First-principles data

According to r²SCAN ΔSCF, the C_O–C_O complex in corundum (aluminum(III) oxide) (charge -2, atom: C with 4 Al at 1.86 to 2.20 Å and 1 C at 1.90 Å, part of the defect) (remark: such values missed their lab check; less sure, as charge may have moved towards the hole) has a core-level C 1s binding-energy shift (relative to C on Al's site at charge +1) of -12.27 eV and a final-state (screening) part of the C 1s shift (relative to C on Al's site at charge +1) of -0.89 eV.
According to PBEsol ΔSCF on r²SCAN+rVV10 geometries, a C atom (in C2H3O2; bonded to 2 O and C) of reacted acetic acid (split into C2H3O2 (on Ga) and H (on O)) on bare β-Ga2O3 (010) surface (areal coverage of 0.73 per square nanometer) (remark: not checked against measurements; the surface is metastable, as it has a lower form; other products may be lower; less sure, as electrons probably drifted into a level that the hole pulls down) has a core-level C 1s binding-energy shift (relative to C bonded to 2 O and C in gaseous AcOH) of -0.25 eV.
According to PBEsol ΔSCF on r²SCAN+rVV10 geometries, a C atom (bonded to 3 H and N; C-N 1.46 Å) of intact adsorbed Zr(NMe2)4 on Si3N4 (amorphous, 4.3 NH2 + 4.3 NH per nm²) (areal coverage of 0.86 per square nanometer) (remark: not checked against measurements; one small patch, and a learned potential made the glass; the surface is metastable, as it has a lower form; partly dissociated, with a bond stretched by over 18%; a bond of the surface opens) has a core-level C 1s binding-energy shift (relative to C bonded to 3 H and N in gaseous Zr(NMe2)4) of -1.89 eV.
According to r²SCAN ΔSCF on r²SCAN+rVV10 geometries, a C atom (in C4H13N2Zr; bonded to 3 H and N; C-N 1.45 Å; one of 3 alike) of the adsorbed product of the step O-Zr(NMe2)3* → O-ZrH(NMe2)2* + MeN=CH2 (earlier: Zr(NMe2)4 binds at O-H and loses NMe2 as HNMe2) on OH-terminated α-cristobalite SiO2(101) bearing 4.9 single Si–OH groups per square nanometer (areal coverage of 0.61 per square nanometer) (remark: not checked against measurements; the product may have lower forms) has a core-level C 1s binding-energy shift (relative to C bonded to 3 H and N in gaseous Zr(NMe2)4) of -0.10 eV, an initial-state part of the C 1s shift (relative to C bonded to 3 H and N in gaseous Zr(NMe2)4) of 0.33 eV and a final-state (screening) part of the C 1s shift (relative to C bonded to 3 H and N in gaseous Zr(NMe2)4) of -0.43 eV.
According to r²SCAN ΔSCF on r²SCAN+rVV10 geometries, a C atom (bonded to O and Mo; one of 3 alike) of intact adsorbed Mo(CO)6 on bare Ir(111) (coverage 0.98 per nm²) (remark: not checked against measurements; at best metastable, as a reacted form is lower) has a core-level C 1s binding-energy shift (relative to C bonded to O and Mo in gaseous hexacarbonylmolybdenum, after adding the adsorbate-free surface's work function) of -2.20 eV, an initial-state part of the C 1s shift (relative to C bonded to O and Mo in gaseous hexacarbonylmolybdenum, after adding the adsorbate-free surface's work function) of 0.15 eV and a final-state (screening) part of the C 1s shift (relative to C bonded to O and Mo in gaseous hexacarbonylmolybdenum, after adding the adsorbate-free surface's work function) of -2.35 eV.
According to PBEsol ΔSCF on r²SCAN+rVV10 geometries, a C atom (bonded to 3 H and Ga; C-Ga 1.97 Å; one of 2 alike) of intact adsorbed GaMe3 on O-precovered Ru(0001) (0.25 ML, hcp sites, 2×2) (areal coverage of 0.99 per square nanometer) (remark: not checked against measurements; at best metastable, as a reacted form is lower) has a core-level C 1s binding-energy shift (relative to C bonded to 3 H and Ga in gaseous GaMe3, after adding the adsorbate-free surface's work function) of -1.50 eV.
At the RPBE ΔSCF on r²SCAN+rVV10 geometries level, a C atom (bonded to 3 H and N; one of 2 alike) of intact adsorbed HNMe2 on clean C54-TiSi2(001) (areal coverage of 0.64 per square nanometer) (remark: not checked against measurements; the thin slab distorts; the surface is metastable, as it has a lower form) shows a core-level C 1s binding-energy shift (relative to C bonded to 3 H and N in gaseous HNMe2, after adding the adsorbate-free surface's work function) of -1.29 eV.
According to RPBE ΔSCF on r²SCAN+rVV10 geometries, a C atom (in CH3; bonded to 3 H, and to 3 Mo of the surface) of the adsorbed product of the step GaMe3 → GaMe2* + Me* on pristine molybdenum (110) substrate (areal coverage of 0.89 per square nanometer) (remark: not checked against measurements; the product may have lower forms) has a core-level C 1s binding-energy shift (relative to C bonded to 3 H and Ga in gaseous GaMe3, after adding the adsorbate-free surface's work function) of -0.85 eV.
At the r²SCAN ΔSCF on r²SCAN+rVV10 geometries level, a C atom (bonded to 3 H and Al, and to Al of the surface) of intact adsorbed AlMe3 on clean (110) surface of NiAl (areal coverage of 1.08 per square nanometer) (remark: not checked against measurements) shows a core-level C 1s binding-energy shift (relative to C bonded to 3 H and Al in gaseous AlMe3, after adding the adsorbate-free surface's work function) of -1.27 eV, an initial-state part of the C 1s shift (relative to C bonded to 3 H and Al in gaseous AlMe3, after adding the adsorbate-free surface's work function) of 1.45 eV and a final-state (screening) part of the C 1s shift (relative to C bonded to 3 H and Al in gaseous AlMe3, after adding the adsorbate-free surface's work function) of -2.72 eV.
At the PBEsol ΔSCF on r²SCAN+rVV10 geometries level, a C atom (in C4F4; bonded to 2 C, and to Zr of the surface) of reacted hexafluorobutadiene (split into C4F4 (on O and Zr) and 2 × F (on Zr)) on pristine (-111) facet of m-ZrO2 (areal coverage of 0.75 per square nanometer) (remark: not checked against measurements; other products may be lower; less sure, as electrons probably drifted into a level that the hole pulls down) shows a core-level C 1s binding-energy shift (relative to C bonded to 2 C and F in gaseous C4F6) of -4.78 eV.
At the PBEsol ΔSCF on HSE06 geometries level, a C atom (bonded to 4 Si at 1.89 to 1.91 Å; 5.9 Å into the 4H-SiC from the interface at the C face (000-1) of 4H-SiC) in a stack of 4H-SiC(0001)/Al2O3 interface structure (remark: atoms' shifts narrowly missed their lab check; one small model of the interface) shows a core-level C 1s binding-energy shift (relative to the mean line inside the 4H-SiC) of 0.03 eV, an initial-state part of the C 1s shift (relative to the mean line inside the 4H-SiC) of 0.03 eV and a final-state (screening) part of the C 1s shift (relative to the mean line inside the 4H-SiC) of 0.00 eV.
At the PBEsol ΔSCF on r²SCAN+rVV10 geometries level, a C atom (in C5HF6O2, which has no bond to the surface; bonded to O and 2 C; one of 2 alike) of reacted hexafluoroacetylacetone (enol) (split into C5HF6O2 (with no bond to the surface) and H (on N)) on amorphous Si2N2O with 1.7 NH2, 3.4 OH and 3.4 NH per nm² (coverage 0.85 per nm²) (remark: not checked against measurements; one small patch, and a learned potential made the glass; the surface is metastable, as it has a lower form; other products may be lower) shows a core-level C 1s binding-energy shift (relative to C bonded to O and 2 C in gaseous Hhfac, 1.31, 1.36 and 1.52 Å from its heavy neighbours) of -2.63 eV.
According to PBEsol ΔSCF on r²SCAN+rVV10 geometries, a C atom (in C5H14AlO; bonded to 3 H and Al; one of 2 alike) of reacted AlMe2(OiPr) (turned into C5H14AlO (with H from the slab, on O)) on TiN(111) slab capped by a complete O plane in place of the next N plane, with one O–H bond per three capping O atoms (areal coverage of 1.08 per square nanometer) (remark: not checked against measurements; an idealized termination; other products may be lower; the hole is probably overscreened in this small cell) has a core-level C 1s binding-energy shift (relative to C bonded to 3 H and Al in gaseous AlMe2(OiPr), after adding the adsorbate-free surface's work function) of -1.67 eV.
At the r²SCAN ΔSCF on r²SCAN+rVV10 geometries level, a C atom (bonded to H and 2 C; one of 5 alike) of intact adsorbed aniline on fluorinated monoclinic HfO2(-111) surface (18.3 F/nm²) (areal coverage of 0.76 per square nanometer) (remark: not checked against measurements; the surface is metastable, as it has a lower form; a bond of the surface opens) shows a core-level C 1s binding-energy shift (relative to C bonded to H and 2 C in gaseous aniline, 1.39 and 1.40 Å from its heavy neighbours) of 0.90 eV, an initial-state part of the C 1s shift (relative to C bonded to H and 2 C in gaseous aniline, 1.39 and 1.40 Å from its heavy neighbours) of 1.85 eV and a final-state (screening) part of the C 1s shift (relative to C bonded to H and 2 C in gaseous aniline, 1.39 and 1.40 Å from its heavy neighbours) of -0.95 eV.
At the PBEsol ΔSCF on r²SCAN+rVV10 geometries level, a C atom (bonded to 3 H and C) of intact adsorbed EtOH on clean (110) surface of InP (areal coverage of 0.68 per square nanometer) (remark: not checked against measurements) shows a core-level C 1s binding-energy shift (relative to C bonded to 3 H and C in gaseous EtOH) of -0.57 eV.
According to PBEsol ΔSCF on r²SCAN+rVV10 geometries, a C atom (in C2H5S; bonded to 2 H, C and S) of reacted EtSH (split into C2H5S (on Ru) and H (on Ru)) on clean (110) surface of RuAl (areal coverage of 1.00 per square nanometer) (remark: not checked against measurements; other products may be lower) has a core-level C 1s binding-energy shift (relative to C bonded to 2 H, C and S in gaseous EtSH, after adding the adsorbate-free surface's work function) of -2.24 eV.